First-principles data

With transition-state theory on HSE06//r2SCAN+rVV10 with r2SCAN+rVV10's prefactor, we obtain for an isolated gold adatom on the clean (0001) face of alpha-phase Al₂O₃ (remark: the same calculation in r2SCAN+rVV10 missed its lab check on barriers) a rate per path of hopping in the easiest direction (25 °C) of 8.7e+07 s⁻¹, a rate per path of hopping in the easiest direction (100 °C) of 6.2e+08 s⁻¹, a rate per path of hopping in the easiest direction (250 °C) of 5.8e+09 s⁻¹ and a rate per path of hopping in the easiest direction (400 °C) of 2e+10 s⁻¹.

With r²SCAN, we obtain for an O atom (bonded to 2 In and 1 Zn; 3.17 Å from the defect) at an O vacancy (charge +2; the missing O was bonded to 1 Ga and 3 Zn; nearest metals Zn at 2.2 Å, Ga at 2.5 Å, Zn at 2.6 Å, Zn at 2.7 Å and Zn at 3.4 Å) in amorphous multicomponent oxide with In, Ga and Zn cations in a mole ratio of 1:3:6 (remark: such values missed their lab check; a learned potential made the glass) a quadrupole coupling C_Q of ¹⁷O of 5.55 MHz and a field-gradient asymmetry η of 0.31.